PET-MAD-S 1.6 (machine-learned potential) predicts that orthorhombic In3NPAs (Imm2) has a formation energy of -0.2 eV per atom.